Calculated properties

[r2SCAN meta-GGA] Ni2WTi3(110) slab (space group P4/mmm), 8.7-Å-thick slab: E_vac − EF = 4.4 eV
[optB88-vdW] AlMo2C (space group R3m): DOS near EF (about ±0.4 eV) = 0.588 states/eV per atom
[r2SCAN meta-GGA] Al4Cu2AgIr (space group P3m1), neutral O at an interstitial site, supercell size: 32 atoms, reference: pure elements: defect formation energy = -2.5 eV
[DFT-LDA] Ca3AuAl3Ge2 (space group P31m), neutral Ge-on-Al antisite, 27-atom cell, from the pure elements (remark: doubtful: it includes the strain energy of another functional's geometry): defect formation energy = 0.4 eV
[HSE12s] Ga2Pt2Ca (space group P4/nmm): DOS near EF (about ±0.4 eV) = 0.360 states/eV per atom
[HISS] anti-Ruddlesden-Popper Na4OI2(100) slab, 4.6-Å-thick slab: calculated lowest direct bandgap = 3.956 eV
[r2SCAN+rVV10] ZnNi3Sc2(10-10) slab (space group P63/mmc), 8.6-Å-thick slab: DOS near EF (about ±0.2 eV) = 0.774 states/eV per atom
[r2SCAN meta-GGA] Zn5Sr (space group P6/mmm), substitutional Zr on the Sr site, 1 of 6 replaced: DOS near EF (about ±0.4 eV) = 0.358 states/eV per atom
[r2SCAN+rVV10] CuNiLaSi2(100) slab (space group P4/nmm), 6.1-Å-thick slab: E_vac − EF = 3.9 eV
[DFT-LDA] Al6GaN7 (space group Imm2), substitutional Si on the Al site (site 3 of 3), with 8.33% silicon: calculated maximum gap around the Fermi energy = 3.067 eV, calculated E_LUMO − E_HOMO = 0.000 eV
[DFT-LDA] 3R-AlCuO2, substitutional Pt on the Al site, 1 of 16 replaced: net spin magnetisation per cell = 1 μ_B, maximum local spin moment = 0.462 μ_B
[r2SCAN meta-GGA] CuFe2Ti3 (space group P4/mmm): DOS near EF (about ±0.4 eV) = 0.640 states/eV per atom
[r2SCAN meta-GGA] TiNbGaC (space group P63mc), neutral Ga vacancy, 32-atom cell: DOS near EF (about ±0.4 eV) = 0.393 states/eV per atom
[PBEsol+DMFT] AuMn4C2As (space group P-6m2), neutral Mn monovacancy (site 2 of 2), supercell of 32 atoms: largest persistent d-electron local moment in the paramagnet = 2.504 μ_B, largest instantaneous d-shell magnetic moment = 2.950 μ_B
[TM] SrRa2Po3(10-10) slab (space group P-3m1), 8.7-Å-thick slab: electron affinity χ = 3.1 eV
[r2SCAN meta-GGA] A15 Mo3Sn (space group Pm-3n), La substituting for Mo, 4.17% La: cell parameter a = 5.141 angstrom, average distance from the dopant site to its 14 nearest neighbors = 3.062 angstrom, ΔV_atom/V_atom = 2.852 %